Calculated properties

Within PBE+D3(BJ), ScSb3Se3Te3 in Cm (remark: doubtful) is found to have a hole mass (harmonic mean over directions) of 0.202 m_e.
GeHf2O8Si in I-4 was studied in MACE-MPA-0 (machine-learned potential) (remark: without LO-TO splitting), where its top optical phonon equals 805 cm⁻¹.
Within HSE06@PBE, Al2BaO6Sn in I-42m is found to have a calculated smallest direct gap of 2.353 eV.
Within PBEsol, AlN3ScY in Imm2 is found to have a calculated smallest direct gap of 1.016 eV.